Calculated properties

Calculations on the recoil ejection of SiF from the surface of H-terminated Si(111) (one H per surface Si) after addition of 0.9 HF per nm² (kick along the outward normal to the group SiF as a whole, which has 3 Si-Si bonds to the surface and whose Si lies 1.63 Å below the highest atom, 1.15 nm² cell at 0 K, one trajectory after a recoil of 9.024 eV) with r²SCAN molecular dynamics yield a force pulling the SiF back (at 8.76 fs) of 3.05 eV/Å, a force pulling the SiF back (at 17.76 fs) of 4.54 eV/Å, a force pulling the SiF back (at 29.76 fs) of 4.34 eV/Å, a force pulling the SiF back (at 43.26 fs) of 2.96 eV/Å, a force pulling the SiF back (at 62.76 fs) of 1.12 eV/Å and a force pulling the SiF back (at 88.26 fs) of 0.90 eV/Å.